{"formula": "α-cristobalite SiO2(101) surface with 4.9 single silanol groups per nm²", "case": "loss peak (mostly the antisymmetric Si-O stretch of O bonded to two Si) in the infrared difference spectrum (after less before, reacting groups only, field normal to the surface, 20 cm-1 line width) of the step O-SiMe3* + SiH2Cl2 → O-SiH2Cl* + SiMe3Cl (earlier: SiMe3(NMe2) binds at O-H and loses NMe2 as HNMe2), simulation cell of 1.6 nm²", "xc": "r2SCAN+rVV10", "remark": "such values missed their lab check in r2SCAN+rVV10; the product may have lower forms", "harmonic wavenumber [cm-1]": 1084}
{"formula": "amorphous InGaZnO4 with 6.9 OH/nm²", "case": "band of the Ga-O stretch of OH bonded to Ga and In (one mode per cell) at the reacting site before the step O-GaMe2* + H2O → O-GaMe(OH)* + CH4 (earlier: GaMe3 binds at O-H and loses Me as CH4), simulation cell of 1.2 nm²", "xc": "r2SCAN+rVV10", "remark": "such values missed their lab check in r2SCAN+rVV10; one small patch, and a learned potential made the glass; less sure, as it couples to atoms that were held", "harmonic wavenumber [cm-1]": 543, "harmonic wavenumber with D in place of H [cm-1]": 522}
{"formula": "4H-carborundum", "sg": "P63mc, No. 186", "case": "Mg-Ga pair (Mg_Si–Ga_Si), 4H polytype, charge 0, Cs symmetry, local vibrational mode: the 2nd highest of 3, mostly of atoms other than the defect's Mg, in a phonon gap", "xc": "PBEsol at r2SCAN's lattice", "remark": "its lab check passed, but had no case like this", "harmonic wavenumber [cm-1]": 640}
{"formula": "β-Si3N4(0001) with 6.0 NH2/nm² and 6.0 NH/nm²", "case": "band of the N-H stretch of hydrogen-bonded NH bonded to two Si (one mode per cell) at the reacting site after the step N-H* + B2H6 → N-B2H5* + H2, simulation cell of 1.5 nm²", "xc": "PBEsol", "remark": "such values missed their lab check in r2SCAN+rVV10; the product may have lower forms", "harmonic wavenumber [cm-1]": 3071}
{"formula": "monoclinic ZrO2", "sg": "P21/c", "case": "N on O's site next to Si on Zr's site, charge -1, at a 4-fold site of O, C1 symmetry, local vibrational mode: the 2nd highest of 3", "xc": "PBEsol at r2SCAN's lattice", "remark": "its lab check passed, but had no case like this; may lie within the host's longitudinal optical band", "harmonic wavenumber [cm-1]": 805}
{"formula": "hydroxyl-terminated MgO(111) (bridging OH, 13.1 nm⁻²)", "case": "band of the bend of OH bonded to three Mg (the 2nd highest in wavenumber of 4 such; one mode per cell) at the reacting site after the step O-H* + Hf(NMe2)4 → O-Hf(NMe2)3* + HNMe2, simulation cell of 0.9 nm²", "xc": "r2SCAN+rVV10", "remark": "such values missed their lab check in r2SCAN+rVV10; the product may have lower forms", "harmonic wavenumber [cm-1]": 852, "harmonic wavenumber with D in place of H [cm-1]": 625}
{"formula": "H-terminated Ge(100)-(2×1) (one H per dimer atom)", "case": "band of the symmetric N-C stretch of CH3 bonded to N (one mode per cell) at the reacting site after the step Ge-H* + SiMe3(NMe2) → Ge-NMe2* + SiHMe3, simulation cell of 1.3 nm²", "xc": "rev-vdW-DF2", "remark": "the product may have lower forms", "harmonic wavenumber [cm-1]": 927}
{"formula": "bare (110)-oriented Mo", "case": "band of the C-C stretch of CH3 bonded to C (one mode per cell) at the reacting site before the step Et* + H* → C2H6 (earlier: C2H6 dissociates at a bond to H), simulation cell of 1.1 nm²", "xc": "r2SCAN+rVV10", "remark": "such values missed their lab check in r2SCAN+rVV10", "harmonic wavenumber [cm-1]": 973}
{"formula": "hydroxylated (-111) surface of monoclinic HfO2 with 2.3 terminal OH/nm² and 2.3 bridging OH/nm²", "case": "band of the O-H stretch of hydrogen-bonded OH bonded to two Hf (the highest in wavenumber of 3 such; one mode per cell) at the reacting site after the step O-H* + TaCl5 → O-TaCl4* + HCl, simulation cell of 1.3 nm²", "xc": "rev-vdW-DF2", "remark": "such values missed their lab check in r2SCAN+rVV10; the product may have lower forms", "harmonic wavenumber [cm-1]": 3264}
{"formula": "Si(100)-(2×1), with one H on each dimer atom", "case": "band of the symmetric Al-C stretch of CH3 bonded to Al (one mode per cell) at the reacting site after the step Si-H* + AlMe3 → Si-AlMe2* + CH4, 1.2 nm² cell", "xc": "PBEsol", "remark": "the product may have lower forms", "harmonic wavenumber [cm-1]": 570}
{"formula": "(10-10) face of AlN whose topmost Al atoms each carry one NH2 and whose topmost N atoms each carry one H", "case": "band of the torsion of CH3 bonded to N (mixed with the skeletal bend at Hf bonded to five N; rock of CH3 bonded to N; one mode per cell) at the reacting site after the step N-H* + Hf(NMe2)4 → N-Hf(NMe2)3* + HNMe2, simulation cell of 0.9 nm²", "xc": "rev-vdW-DF2", "remark": "the product may have lower forms; less sure, as it couples to atoms that were held", "harmonic wavenumber [cm-1]": 301}
{"formula": "ZnTe", "sg": "F-43m", "case": "Al on Zn's site next to P on Te's site, charge 0, C3v symmetry, local vibrational mode: the highest of 6 found about its light atoms, shared by the defect's Al and P", "xc": "RPBE at r2SCAN's lattice", "remark": "the defect has a further local mode, which wasn't calculated; further local modes may be missing", "harmonic wavenumber (64-site cell, one k-point) [cm-1]": 420}
{"formula": "c-diindium trioxide", "case": "Ga-C pair (Ga_In–C_O), charge +2, C1 symmetry, local vibrational mode: the highest of 3 found about its light atoms, an asymmetric O-C-O stretch", "xc": "r²SCAN", "remark": "its lab check passed, but had no case like this", "harmonic wavenumber [cm-1]": 1432, "harmonic wavenumber (¹³C in place of ¹²C at the defect's C) [cm-1]": 1393}
{"formula": "otherwise H-covered Si0.25Ge0.75(001)-2×1", "case": "band of the antisymmetric Si-B stretch of BH2 bonded to two Si (mixed with the motion of the slab's own bonds; one mode per cell) at the reacting site after the step B2H6(g) → BH3* + BH3(g) (at the two atoms of one dimer (bare Si and bare Si)), 2.5 nm² cell", "xc": "rev-vdW-DF2", "remark": "the product may have lower forms", "harmonic wavenumber [cm-1]": 396}
{"formula": "2H-tungsten(IV) selenide", "case": "H-O pair (H_i–O_Se), 2H polytype, at the measured lattice, charge +1, C3v symmetry, local vibrational mode: the 2nd highest of 4, a bend or wag of H across its bond to O, 2-fold degenerate", "xc": "RPBE", "harmonic wavenumber [cm-1]": 762}
{"formula": "bare (111)-oriented Ir", "case": "band of the bend of SiH bonded to three Ir (the higher in wavenumber of 2 such; one mode per cell) at the reacting site after the step SiH2Cl* → SiH2* + Cl* (earlier: SiH2Cl2 dissociates at its bond to Cl), simulation cell of 1.0 nm²", "xc": "rev-vdW-DF2", "remark": "such values missed their lab check in r2SCAN+rVV10; one H had left the Si atom beforehand, which the equation doesn't show; the product may have lower forms", "harmonic wavenumber [cm-1]": 564}